DFT results

Q: What does DFT-r2SCAN give for a pair of substitutional titanium (replacing molybdenum) and interstitial oxygen atoms in Mo [No. 229] (108-site supercell, 1.87 Å apart, sharing 4 host neighbours, O beside 5 Mo)?
A: The change in relaxation volume upon pair formation is -1.0 Å³, the maximum host-atom displacement is 0.31 Å, the net Bader charge of titanium is 1.25 e, the nearest Ti–Mo separation is 2.61 Å, the Ti off-site displacement is 0.35 Å and the net Bader charge of oxygen is -1.29 e.